Simulation summary

HSE06 hybrid DFT predicts that C(i) in InAl3P4 in P-43m, No. 215 (chemically ordered alloy) has a shortest C–P bond length, q = +2 of 1.76 angstrom, a shortest C–P bond length, q = +1 of 1.79 angstrom, a shortest C–P bond length, q = 0 of 1.77 angstrom, a shortest C–P bond length, q = -1 of 1.78 angstrom and a shortest C–P bond length, q = -2 of 1.84 angstrom.